First-principles data

## 2-MnP4 [P-1]
r2SCAN+D3 results
spin moment of Mn: 0.00 μB